With B3LYP-D4/C-PCM, we obtain for the second transition state in the aqueous cleavage of the Al-O bond of [Al(OH)3-OSi(OH)3]⁻ (a cluster model of a silicate of Al) by HCl (3 further explicit waters, etchant at 1 mol/L, its parts already together, a path on which the metal first binds the new group; at this point: Al-O breaks) a length of the Al–O bond to the leaving group of 2.594 Å and an absolute value of the imaginary frequency of 79 cm^-1.
Calculations on the gas-phase reaction Al(CH3)3 + Si(OCH3)(OSiH3)3 → Al(OSi(OSiH3)3)(CH3)2 + C2H6 (second reactant: a molecular model of a methoxy group; surface modeled: silica) with ωB97X-D3(BJ) (remark: the new group bends back onto the metal, which a surface may not allow) yield a distance between the newly bonded Al and O atoms in the first product of 1.73 Å, a Mayer bond order of the first product's new aluminum–oxygen bond of 1.01 and a charge on Al in the first product from Hirshfeld population analysis of 0.56 e.
With B3LYP-D4/C-PCM, we obtain for the reaction intermediate for cleavage of the Al–O bond in Al(OH)F(H$_2$O)-OAl(OH)$_2$(H$_2$O) (Al$_2$O$_3$ cluster model) by HF in aqueous solution (3 further explicit waters, etchant at 1 mol/L, a path on which the metal first binds the new group; at this point: with the bond whole and a new group other than water on the metal) a length of the Al–O bond to the leaving group of 1.914 Å.
With ωB97X-D3(BJ), we obtain for the gas-phase reaction Al(CH3CH(CH3)O)(CH3)2 + Si(OH)(NH2)3 → Al(OSi(NH2)3)(CH3)2 + CH3CH(CH3)OH (second reactant: a molecular model of a silanol on nitride; surface modeled: silicon nitride) (remark: the new group bends back onto the metal, which a surface may not allow) a distance between the newly bonded Al and O atoms in the first product of 1.80 Å, a Mayer bond order of the first product's new aluminum–oxygen bond of 0.84 and a charge on Al in the first product from Hirshfeld population analysis of 0.50 e.
Calculations on the second transition state in the aqueous cleavage of the Al-O bond of [Al(OH)3-OSi(OH)3]⁻ (a cluster model of a silicate of Al) by HF with H3O⁺ (3 further explicit waters, etchant at 1 mol/L, its parts already together, a path on which the metal first binds the new group; at this point: H transfer) with B3LYP-D4/C-PCM yield a length of the Al–O bond to the leaving group of 1.901 Å and an absolute value of the imaginary frequency of 614 cm^-1.
With ωB97X-D3(BJ), we obtain for the initial complex of Si(OCH$_3$)$_4$ with AlH$_3$ on the gas-phase ligand-exchange pathway to SiH(OCH$_3$)$_3$ + AlH$_2$(CH$_3$O) (singlet spin state) an Al–O distance (bond formed in the reaction) of 1.96 Å and a Mayer bond order of the Al–O bond formed in the reaction of 0.45.
Calculations on the reactant complex of the gas-phase ligand exchange Ir(acac)(CO)2 + AlI3 → IrI(CO)2 + Al(acac)I2 (singlet; acac: acetylacetonate) with ωB97X-D3(BJ) yield an Al–O distance (bond formed in the reaction) of 1.85 Å and a Mayer bond order of the Al–O bond formed in the reaction of 0.63.
With B3LYP-D4/C-PCM, we obtain for the transition state in the aqueous cleavage of the Al-O bond of Al(OH)2(H2O)-OSi(OH)3 (a cluster model of a silicate of Al) by water (helped by NH3) (3 further explicit waters, etchant at 1 mol/L, hydrolysis; at this point: Al-O breaks) a length of the Al–O bond to the leaving group of 2.657 Å and an absolute value of the imaginary frequency of 121 cm^-1.
With ωB97X-D3(BJ), we obtain for the reactant complex of the gas-phase ligand exchange Ir(acac)(CO)2 + Al(CH3)3 → Ir(CH3)(CO)2 + Al(acac)(CH3)2 (singlet; acac: acetylacetonate) an Al–O distance (bond formed in the reaction) of 2.04 Å and a Mayer bond order of the Al–O bond formed in the reaction of 0.34.
With ωB97X-D3(BJ), we obtain for gaseous Al(OAc)3 (name: tris(acetato)aluminium) an aluminum–oxygen distance (centre to ligand) of 1.923 Å, a minimum O-Al-O angle of 68 deg and a widest O–Al–O angle of 161 deg.
Calculations on the first transition state in the aqueous cleavage of the Al-O bond of Al(OH)F(H2O)-OAl(OH)2(H2O) (a cluster model of Al2O3) by F⁻ (3 further explicit waters, etchant at 1 mol/L, a path on which the metal first binds the new group; at this point: Al-F forms and H transfer) with B3LYP-D4/C-PCM yield a length of the Al–O bond to the leaving group of 1.825 Å, an absolute value of the imaginary frequency of 154 cm^-1, a forming Al–F bond distance of 2.416 Å and an angle of the bond being formed to the leaving-group bond of 83 deg.
Calculations on the transition state in the aqueous cleavage of the Al-O bond of Al(OH)F(H2O)-OAl(OH)2(H2O) (a cluster model of Al2O3) by water (3 further explicit waters, in pure water, hydrolysis; at this point: Al-O breaks and H transfer) with B3LYP-D4/C-PCM yield a length of the Al–O bond to the leaving group of 2.666 Å and an absolute value of the imaginary frequency of 89 cm^-1.
Calculations on the homogeneous gas-phase protolytic reaction between AlF$_3$ and CH$_3$OH producing Al(CH$_3$O)F$_2$ and HF with ωB97X-D3(BJ) yield a distance between the newly bonded Al and O atoms in the first product of 1.67 Å, a Mayer bond order of the first product's new aluminum–oxygen bond of 1.24, a charge on Al in the first product from Hirshfeld population analysis of 0.80 e, a length of the newly formed H–F bond in the second product of 0.93 Å and a H-F Mayer BO (bond formed, product 2) of 0.97.
Calculations on the product complex of the gas-phase reaction Al(CH3CH(CH3)O)(CH3)2 + SiH3OH → Al(OSiH3)(CH3)2 + CH3CH(CH3)OH (singlet; second reactant: a molecular model of a lone silanol, in its smallest model; surface modeled: silica) with ωB97X-D3(BJ) yield a r(Al–O) of the scissile bond of 1.98 Å, a MBO of the Al–O bond that breaks in the reaction of 0.47, a r(H–O) of the scissile bond of 2.34 Å, a MBO of the H–O bond that breaks in the reaction of 0.02, an Al–O distance (bond formed in the reaction) of 1.75 Å and a Mayer bond order of the Al–O bond formed in the reaction of 0.94.
With ωB97X-D3(BJ), we obtain for the reactant complex of the gas-phase reaction Al(CH3CH(CH3)O)(CH3)2 + Si(OCH3)(OSiH3)3 → Al(CH3O)(CH3)2 + Si(OSiH3)3(OCH(CH3)2) (singlet; second reactant: a molecular model of a methoxy group; surface modeled: silica) a r(Al–O) of the scissile bond of 1.76 Å, a MBO of the Al–O bond that breaks in the reaction of 0.84, a r(Si–O) of the scissile bond of 1.68 Å, a MBO of the Si–O bond that breaks in the reaction of 0.95, an Al–O distance (bond formed in the reaction) of 1.95 Å and a Mayer bond order of the Al–O bond formed in the reaction of 0.45.
Calculations on the transition state of the gas-phase ligand exchange Ir(acac)(CO)2 + AlH3 → IrH(CO)2 + AlH2(acac) (singlet path, step 1 of 2; acac: acetylacetonate) with ωB97X-D3(BJ) yield an Al–O distance (bond formed in the reaction) of 1.89 Å and a Mayer bond order of the Al–O bond formed in the reaction of 0.55.
With B3LYP-D4/C-PCM, we obtain for the first intermediate in the aqueous cleavage of the Al-O bond of Al(OH)F(H2O)-OAl(OH)2(H2O) (a cluster model of Al2O3) by H2O2 (keeping its O-O bond) (3 further explicit waters, etchant at 1 mol/L, a path on which the metal first binds the new group; at this point: with the bond whole and a new group other than water on the metal) a length of the Al–O bond to the leaving group of 1.917 Å.
With B3LYP-D4/C-PCM, we obtain for the third transition state in the aqueous cleavage of the Al-O bond of [Al(OH)3-OSi(OH)3]⁻ (a cluster model of a silicate of Al) by HF with H3O⁺ (3 further explicit waters, etchant at 1 mol/L, its parts already together, a path on which the metal first binds the new group; at this point: Al-O breaks) a length of the Al–O bond to the leaving group of 2.442 Å and an absolute value of the imaginary frequency of 63 cm^-1.
Calculations on the second intermediate in the aqueous cleavage of the Al-O bond of Al(OH)2(H2O)-OSi(OH)3 (a cluster model of a silicate of Al) by HF2⁻ (3 further explicit waters, etchant at 1 mol/L, a path on which the metal first binds the new group; at this point: with the bond whole and a new group other than water on the metal) with B3LYP-D4/C-PCM yield a length of the Al–O bond to the leaving group of 1.734 Å.
Calculations on the gas-phase reaction Al(CH3CH(CH3)O)(CH3)2 + Si(OH)(OSiH3)3 → Al(OSi(OSiH3)3)(CH3CH(CH3)O)(CH3) + CH4 (second reactant: a molecular model of a lone silanol; surface modeled: silica) with ωB97X-D3(BJ) (remark: the new group bends back onto the metal, which a surface may not allow) yield a distance between the newly bonded Al and O atoms in the first product of 1.72 Å, a Mayer bond order of the first product's new aluminum–oxygen bond of 1.05 and a charge on Al in the first product from Hirshfeld population analysis of 0.58 e.